Simulation summary

## isolated F adatom on a 1T-SnS2 monolayer
rev-vdW-DF2 results
remark: the same calculation in r2SCAN+rVV10 missed its lab check on barriers; the program warned about an electronic state
hopping diffusion barrier E_hop along the lowest-barrier direction: 0.407 eV

## α-cristobalite SiO2(101) with 4.9 single silanols per nm², band of the O-H stretch of weakly hydrogen-bonded OH bonded to Si (4 modes per cell) at the reacting site before the step O-MoOCl3* + H2O → O-MoOCl2(OH)* + HCl (earlier: MoOCl4 binds at O-H and loses Cl as HCl), 1.6 nm² cell
GGA-PBEsol results
remark: not checked against measurements
absolute IR intensity A per cell (E-field perpendicular to the surface): 150 km/mol